Calculated properties

When an In-for-Ga substitution in GaPt₅Mg (#123) (1 in 4) is calculated with PET-OMAD-S (machine-learned potential), the energy of substitution is 1.05 eV. When the (101̄0) facet of Mo₂TaN₃ (#162) (4.3 Å film) is calculated with DFT-HSE06, the vacuum work function is 3.86 eV. We ran DFT-r2SCAN on Ge4Si (C2/m) and found that its heat of formation is 0.01 eV/atom. We ran DFT-r2SCAN on Zr15C10N2O3 (P-1) (far pair) and found that its electronic density of states near the Fermi level (within about 0.4 eV) is 0.285 states/eV per atom. When YCr2CoC (P4/mmm) is calculated with DFT-PBEsol, the a-axis length is 4.013 Å, the lattice constant c is 3.888 Å, the D_calc is 6.996 g/cc, the mean distance to the closest neighbouring atom is 2.139 Å and the mean interatomic distance between chromium and its 2 nearest neighbouring atoms is 2.007 Å. We ran DFT-PBEsol on the (010) facet of SnZrCa₂S₆ (#14) (3.5 Å film) and found that its E_surf is 0.75 J m-2. When a neutral vacant Sb site (10-fold site) in Hf₅Sb₃ (#69) (32-atom cell, Hf-rich) is calculated with DFT-HSE06 (remark: doubtful: it includes the strain energy of another functional's geometry), the ΔEf is 3.75 eV. When the (112̄0) facet of Pb₃Mg₂S₃Se₂ (#166) (4.0 Å film) is calculated with DFT-PBEsol, the E_surf is 0.27 J m-2. When Mo₂Si₃C₅ (#44) is calculated with DFT-r2SCAN, the a-axis length is 3.178 Å, the cell length b is 15.28 Å, the lattice constant c is 4.726 Å, the D_calc is 4.865 g/cc, the mean distance to the closest neighbouring atom is 1.920 Å and the minimum interatomic distance is 1.882 Å. We ran PET-OMAD-S (machine-learned potential) on LiNa₃H₄Se₄ (#3) (remark: doubtful: the cell and its end members may not have kept one structure) and found that its energy of mixing ΔE_mix (reference states: LiHSe and NaHSe, both in space group Ama2) is 11.21 meV per atom. When InBa₅Si₂ (#69) is calculated with mBEEF, the electronic density of states near the Fermi level (within about 0.4 eV) is 0.794 states/eV per atom. When a two-dimensional structure of N₂S₃Cl₂ (#4) (3 layers) is calculated with r2SCAN+D4, the calculated energy band gap is 1.19 eV. When BaScIrO6 (P312) is calculated with DFT-PBEsol, the electronic density of states near the Fermi level (within about 0.4 eV) is 0.525 states/eV per atom, the spin polarization P close to the Fermi level is 42.58 % and the maximum local spin moment is 0.818 μB. We ran DFT-r2SCAN on Cr₂CdBaO₈ (#119) and found that its calculated energy band gap is 2.54 eV. We ran EV93 on the (11-20) surface of TaNb2VN4 (P-6m2) (7.2 Å film) (remark: doubtful) and found that its vacuum work function is 3.56 eV. When Pd₂Rh₅Ru (#139) is calculated with DFT-HSE06, the electronic density of states near the Fermi level (within about 0.4 eV) is 0.965 states/eV per atom. We ran DFT-PBEsol on BaSeAsPO₈ (#8) and found that its cell volume per atom is 14.5 Å³/atom. We ran PET-OMAD-S (machine-learned potential) on Li₃NaB₄C₄ (#187) and found that its bulk elastic modulus is 138 GPa. We ran DFT-HSE06 on an Al-for-W substitution in wolframite WNiO₄ (25% Al) (remark: not the ground state; doubtful: the cell isn't fully relaxed) and found that its calculated maximum bandgap in the neighbourhood of the Fermi energy is 1.464 eV, its calculated E_gap (HOMO-LUMO) is 1.464 eV, its total magnetization of the cell is 5 μB and its maximum local spin moment is 1.735 μB. In the lab, undoped WNiO4 (wolframite, P2/c) shows a band gap of 2.97 eV. We ran PET-OMat-S (machine-learned potential) on Sn₆Ni₄Y (#121) (remark: without LO-TO splitting) and found that its highest Γ-point phonon frequency is 230 cm-1. When As substituting for Ge (site 1 of 3) in Si8C5Ge3 (Cm) (1 in 6) is calculated with rev-vdW-DF2 (remark: doubtful: it includes the strain energy of another functional's geometry), the energy of substitution is 0.07 eV. When GaIn₆P₃Sb₄ (#8) is calculated with DFT-HSE06, the calculated energy band gap is 0.32 eV. When the (100) facet of Ti₂Sr₂As₂OF₂ (#139) (4.0 Å film) is calculated with DFT-HSE06, the calculated direct gap Eg,dir is 0.869 eV. We ran DFT-PBEsol on Al₆Cu₃Ag (#156) and found that its electronic density of states near the Fermi level (within about 0.4 eV) is 0.281 states/eV per atom.